First-principles data

## (101)-oriented α-cristobalite SiO2 with a single-silanol surface concentration of 4.9 × 10¹⁴ cm⁻², Sn atom (bonded to 4 Cl, and to O of the surface) of intact adsorbed SnCl4, surface coverage 0.61 nm⁻²
r2SCAN ΔSCF on r2SCAN+rVV10 geometries results
remark: its lab check passed, but had no case like this; its calibration, in a metal, may not carry over
Sn 3d5/2 XPS peak position on a binding-energy scale zeroed at the adsorbate-free surface's vacuum level and calibrated with one measured line: 493.95 eV